| formula | space group | system | method | remark | result |
|---|---|---|---|---|---|
| bilayer heterojunction with a SnS₂ top layer and a polar CuGaP₂Se₆ bottom layer | - | cells: √3×√3 on 1×1, rotation: 30°, strained to fit: polar layer, its dipole: toward SnS₂, its contact side: with Cu | rev-vdW-DF2 | not checked against measurements; sensitive to the choice of valence shells | interlayer binding energy 18.71 meV/Å²; interlayer spacing between the facing atomic planes 3.060 Å |
| gas-phase dissociative electron attachment e⁻ + Mg(SiMe3)Cl → Mg(SiMe3)⁻ + Cl | - | - | B2GP-PLYP-D3(BJ)//ωB97X-D3(BJ) | not checked against measurements | thermochemical threshold energy at 0 K 3.97 eV |
| amorphous indium gallium oxide with an atomic In:Ga ratio of 3:1 | - | O atom (neighbours Ga at 1.86 Å (which has 4 O), In at 2.23 Å (5 O), In at 2.26 Å (6 O), In at 2.59 Å (6 O); 2.4 Å from the defect) at an O vacancy (charge +2; the missing O was bonded to 3 In and 1 Ga; nearest metals In at 1.9 Å, In at 2.2 Å, Ga at 2.4 Å, In at 2.6 Å and In at 3.3 Å) | r2SCAN meta-GGA | not checked against measurements; a learned potential made the glass; without the cell's charged background, about 0.2 eV higher per unit of positive charge; with the core hole its sign may differ | initial-state O 1s binding-energy shift (relative to its element's mean in the defect-free film) 0.87 eV; initial-state O 1s binding-energy shift (relative to the same atom without the defect) 1.08 eV |
| rutile SnO2 | P42/mnm | Ge on Sn's site next to a vacancy of Sn, in the lowest form on its migration path | HSE06 hybrid DFT | depends on the cell's size; a rival form or path lies close; not checked against measurements | relaxation volume (charge -4, Fermi level at the valence band top) 2.7 Å³; relaxation volume (charge -4, Fermi level at the conduction band bottom) -32.6 Å³ |
| CH₃CH₂I(ads) → CH₃CHI(ads) + H(ads) on Ru(0001) at a PhEt precoverage of 1.3 nm⁻² | - | 1.59 nm² cell, PhEt: ethylbenzene | RPBE//rev-vdW-DF2 | an adsorbed state may be short-lived; further bonds break past the saddle; the top lies below the separated reactants or products | reverse activation barrier from the separately adsorbed products -0.26 eV |
| amorphous indium zinc oxide with an atomic In:Zn ratio of 1:5 | - | Zn atom (bonded to 4 O; 3.86 Å from the defect) at interstitial H (charge -1; as a hydroxyl; nearest metals Zn at 2.4 Å, Zn at 2.4 Å, Zn at 2.5 Å, Zn at 2.6 Å and Zn at 2.6 Å) | r2SCAN meta-GGA | such values missed their lab check; a learned potential made the glass; it may ionize in a larger cell; metals trap two of the electrons, and in HSE06 such forms are almost never as stable as charge +1; includes a lasting rearrangement of the glass | quadrupole coupling C_Q of ⁶⁷Zn -16.2 MHz; field-gradient asymmetry η 0.85 |
| substitutional fluorine impurity (F_O) in amorphous InGaZnO₄ | - | mean of the values at the individual sites | HISS | a learned potential made the glass; not checked against measurements; a lower hop is often missed; one hop doesn't show how mobile it is; the sites that gave a value needn't be typical | lowest single-hop barrier (charge +1, F moves to another place) 1.91 eV |
| amorphous Ta₂O₅ with an areal OH density of 4.7 groups/nm² | - | reaction O-H* + AlCl3 → O-AlCl2* + HCl (first ligand exchange), 1.27 nm² surface cell | RPBE//r2SCAN+rVV10 | r2SCAN+rVV10 missed its lab check on barriers; a higher saddle may lie on the way; one patch of a glass that a learned potential made; other bonds change too | activation barrier (from the adsorbed state) 1.13 eV |
| zinc blende gallium phosphide | F-43m | copper on the gallium site (Cu_Ga), charge -1, spin 1/2, about C1 symmetry, nucleus: Cu with 4 P at 2.29 to 2.30 Å, part of the defect and with the most spin | PBEsol on HSE06 geometries | transition-metal guests' couplings missed their lab check; the orbital term is left out, and may be large | axial ⁶³Cu hyperfine coupling b (A∥ = a + 2b) -55.9 MHz |
| the gas-phase reaction HfCl4 + Si(OH)3(Si(OH)3) → Hf(Si(OH)3)Cl3 + SiCl(OH)3 | - | second reactant: a molecular model of an oxygen vacancy, which is an Si-Si bond; surface modeled: silica | PW6B95-D3(BJ)//ωB97X-D3(BJ) | not checked against measurements; the saddle lies below the separated products; another of the model's groups binds in the highest saddle, which may lie too low; a lower saddle may exist | activation enthalpy at 298 K (from separated reactants, singlet path) 42.9 kJ/mol |
| one Y adatom on free-standing monolayer h-BN with a Stone-Wales defect | - | at the preferred binding site | r2SCAN+rVV10 | the atom heals the defect | height above the sheet's mid-plane 2.36 Å; Bader charge of Y 0.41 e; Hirshfeld moment of Y 0.64 μB; net spin moment 1 μB; shortest Y-N distance 2.68 Å; shortest Y-B distance 2.73 Å |
| the reaction Al(C2H5)2(EtCp)* → Al(C2H5)(EtCp)* + C2H5* on Al-terminated NiAl(100) | - | - | rev-vdW-DF2 | - | Al-C distance in the transition state (breaking bond) 3.56 Å; magnitude of the transition state's imaginary frequency (rigid slab) 91 cm-1; zero-point correction to the forward barrier -0.04 eV |
| clean Si₀.₅Ge₀.₅(001) (2 × 1) | - | gain peak (mostly the Si-H stretch of SiH bonded to two Ge and Si) in the infrared difference spectrum (after less before, reacting groups only, field normal to the surface, 20 cm-1 line width) of the step SiH3CH3(g) → SiH2CH3* + H* (at the two atoms of one dimer (bare Si and bare Si)), cell area 2.5 nm² | r2SCAN+rVV10 | the product may have lower forms | harmonic wavenumber 2152 cm-1 |
| β-Si3N4(0001) with 6.0 NH2 and 6.0 NH per nm² | - | gain peak (mostly the wag of CH2 bonded to two C) in the infrared difference spectrum (after less before, reacting groups only, field normal to the surface, 20 cm-1 line width) of the step N-H* + Si(nPr)(OMe)3 → N-Si(nPr)(OMe)2* + MeOH, 1.5 nm² cell | r2SCAN+rVV10 | not checked against measurements; the product may have lower forms | infrared intensity gained (per cell, as that of one line of the same height) 2.1 km/mol |
| hydroxylated monoclinic HfO2(001), with 7.6 bridging OH per nm² | - | Cl atom (in Cl2Hf; bonded to Hf, and to Hf of the surface; accepting an H bond from O) of the adsorbed product of the step O-H* + O-HfCl3* → (O)2HfCl2* + HCl (earlier: HfCl4 binds at O-H and loses Cl as HCl), coverage 0.95 per nm² | r2SCAN ΔSCF on r2SCAN+rVV10 geometries | its lab check passed, but had no case like this; the product may have lower forms | core-level Cl 2p3/2 binding energy (from the vacuum level of the adsorbate-free surface, calibrated to one measured line) 204.08 eV |
| substitutional Zr on one Si site 2.7 Å below the Si-terminated IrSi(011) surface | - | cell edges b₀ < a₀ < c₀ | RPBE on rescaled rev-vdW-DF2 geometries | the same calculation in rev-vdW-DF2 missed its lab check on pure metals; a whole plane shifted sideways, so it may depend on the slab's size | substitution energy (Zr taken from solid Zr, Si returned to solid Si) 0.02 eV |
| vapor-phase ligand metathesis of AlHF₂ with BH₃ giving AlH₂F and BH₂F | - | - | r2SCAN-D4//ωB97X-D3(BJ) | not checked against measurements | reaction enthalpy at 298 K 36.4 kJ/mol |
| (2×1)-reconstructed Si(100) surface with each dimer atom capped by one F | - | N atom (in C6H18N3Sn; bonded to 2 C and Sn; one of 3 alike) of reacted Sn(NMe2)4 (split into C6H18FN3Sn (with F from the slab, with no bond to the surface) and C2H6N (on Si)), adsorption density 0.85 nm⁻² | r2SCAN ΔSCF on r2SCAN+rVV10 geometries | its lab check passed, but had no case like this; other products may be lower | core-level N 1s binding energy (from the vacuum level of the adsorbate-free surface, calibrated to one measured line) 404.03 eV |
| O vacancy with 2 N in place of 2 O beside it near the interface of amorphous SiO₂ on amorphous InGaZnO₄ | - | 0.3 Å from interface 1 on the amorphous SiO₂ side | r2SCAN meta-GGA | one site in one model; one charge is only metastable; involves a charge at which two N have bonded as N2 or its anion; the defect moves or rebonds away from this site; includes a wider rearrangement of the stack; an unsure charge correction; the same calculation in HSE06 missed its lab check | transition level above valence band of amorphous InGaZnO4 (+6/+4) -0.01 eV; transition level above valence band of amorphous InGaZnO4 (+5/+4) -0.16 eV; transition level above valence band of amorphous InGaZnO4 (+3/+2) 2.30 eV |
| C on Si's site near the interface of SiO2 on the polar faces of 4H-SiC | - | 1.3 Å into the amorphous SiO2 from interface 2, the C face, (000-1), of 4H-SiC against SiO2, at a site bonded to 4 O | HISS | one site in one model; a metastable level in HSE06; involves a charge that breaks a bond of the interface's own; the same calculation in HSE06 missed its lab check | transition level above valence band of 4H-SiC (0/-1) 2.95 eV |
| atomic N adsorbed on hydroxylated α-Al2O3(0001), with 5.1 terminal OH and 5.1 bridging OH per nm² | - | coverage 0.73 per nm², reacted: NH (with H from the surface, on Al and O) | rev-vdW-DF2//r2SCAN+rVV10 | not checked against measurements; other products may be lower | reactive adsorption energy from the gas (negative if exothermic) -2.01 eV |
| niobium adatom on zirconium (0001) | - | - | transition-state theory on RPBE with PBEsol's prefactor | the same calculation in r2SCAN+rVV10 missed its lab check on barriers; the slab's magnetism may be an artefact | rate per path of hopping in the easiest direction (25 °C) 1.4e+10 s⁻¹; rate per path of hopping in the easiest direction (100 °C) 3.4e+10 s⁻¹ |
| Ni2Si | Pnma | Br trapped at a vacancy of Si, Br next to 10 Ni, including the vacancy's formation, Br taken from Br2 gas, removed Si referred to the pure element | r2SCAN meta-GGA | not checked against measurements | solution energy (without zero-point energy) 4.49 eV; solution energy (with zero-point energy) 4.51 eV |
| amorphous multicomponent oxide with In, Ga and Zn cations in a mole ratio of 2:1:3 | - | O atom (bonded to 1 In, 1 Ga and 1 Zn; 2.98 Å from the defect) (the higher in coupling of 2 such) at an O vacancy (charge 0; the missing O was bonded to 3 In and 1 Zn; nearest metals Zn at 1.9 Å, In at 1.9 Å, In at 2.1 Å, In at 2.3 Å and Ga at 3.3 Å) | LAK on r2SCAN geometries | such values missed their lab check; a learned potential made the glass | quadrupole coupling C_Q of ¹⁷O 4.65 MHz |
| amorphous multicomponent oxide with In, Ga and Zn cations in a mole ratio of 1:1:2 | - | O atom (neighbours Ga at 1.82 Å (which has 4 O), Zn at 1.93 Å (4 O), Ga at 1.93 Å (4 O); 2.91 Å from the defect) at an O vacancy (charge 0; the missing O was bonded to 2 In and 1 Ga; nearest metals Ga at 1.5 Å, In at 1.7 Å, In at 2.2 Å, Ga at 3.3 Å and Ga at 3.5 Å) | r2SCAN meta-GGA | such values missed their lab check; a learned potential made the glass | quadrupole coupling C_Q of ¹⁷O 5.18 MHz; field-gradient asymmetry η 0.71 |
| zircon (ZrSiO₄) | - | molybdenum interstitial defect (Moᵢ) | HSE06 hybrid DFT | - | distance from the Mo atom to its nearest neighbour, O (charge 0) 2.14 Å; distance from the Mo atom to its nearest neighbour, O (charge -2) 2.14 Å |
| hexagonal aluminum nitride | P6₃mc | Co replacing Al at a mixed edge–screw threading dislocation with an a+c Burgers vector, 1/3⟨11-23⟩ dislocation on (1-100), line parallel to [0001], energetically preferred core among those found, defect–defect distance along the line 10.0 Å | r2SCAN meta-GGA | this method missed its lab check in Si; may not be converged with the cell's size | binding energy to the dislocation (positive if they attract, Fermi level 0.9 eV above the valence band) 1.95 eV; binding energy to the dislocation (positive if they attract, Fermi level 3.58 eV above the valence band) 1.99 eV |
| orthorhombic zirconium disilicide | Cmcm | freestanding nanowire (growth direction [100], diameter 0.83 nm), 12-atom Zr₄Si₈ repeat unit, axial transport at 300 K | RPBE on rescaled r2SCAN geometries | not checked against measurements; partly reconstructed from the ideal cut | ballistic conductance (Fermi level shifted by -0.2 eV) 1.84 G₀; ballistic conductance (Fermi level shifted by -0.1 eV) 2.04 G₀; ballistic conductance (Fermi level shifted by +0.1 eV) 2.40 G₀; ballistic conductance (Fermi level shifted by +0.2 eV) 3.15 G₀ |
| AlH(CH₃)₂(ad) → Al(CH₃)₂(ad) + H(ad) on Al/Co-terminated CoAl(110) precovered with CH₃ at 6.6 × 10¹⁴ cm⁻² | - | surface cell area 0.91 nm² | rev-vdW-DF2 | this method missed its lab check on clean surfaces' barriers; the layer rearranges into a higher form than its reference, and a lower one may exist; an adsorbed state may be short-lived | reverse activation barrier from the separately adsorbed products 0.11 eV |
| gas-phase silylation W((CH3)3CN)2(N(CH3)2)2 + Si2H6 → W((CH3)3CN)2(N(CH3)2)(SiH3) + SiH3N(CH3)2 | - | - | ωB97X-D3(BJ) | - | W-N distance (reacting bond in the first reactant) 1.97 Å; W-N Mayer bond order (reacting bond in the first reactant) 1.06; Hirshfeld charge on the W in the first reactant 0.65 e; Si-Si distance (reacting bond in the second reactant) 2.33 Å; Si-Si Mayer bond order (reacting bond in the second reactant) 0.95; Hirshfeld charge on the Si at the reaction site in the second reactant 0.2 e |
| amorphous multicomponent oxide with In, Ga and Zn cations in a mole ratio of 1:2:1 | - | Ga atom (bonded to 4 O; 3.18 Å from the defect) at an O vacancy (charge 0; the missing O was bonded to 2 Ga and 2 Zn; nearest metals Ga at 1.3 Å, Zn at 1.8 Å, Zn at 2.0 Å, Ga at 2.4 Å and Ga at 3.2 Å) | LAK on r2SCAN geometries | such values missed their lab check; a learned potential made the glass; includes a lasting rearrangement of the glass | quadrupole coupling C_Q of ⁷¹Ga 11.2 MHz |
| amorphous indium zinc oxide with an atomic In:Zn ratio of 1:2 | - | O atom (neighbours In at 2.12 Å (which has 6 O), In at 2.18 Å (6 O), Zn at 2.20 Å (5 O), In at 2.28 Å (5 O)), sample 6, generated by quenching, no defect introduced, smeared by 1 eV, energy axis anchored to the peak position measured for ZnO | LAK with a full core hole on r2SCAN geometries | not checked against measurements; a learned potential made the glass | peak cross-section of the O K-edge absorption (1st of 4 peaks) 0.99 Mb; peak cross-section of the O K-edge absorption (2nd of 4 peaks) 0.64 Mb; peak cross-section of the O K-edge absorption (3rd of 4 peaks) 0.73 Mb; peak cross-section of the O K-edge absorption (4th of 4 peaks) 0.40 Mb |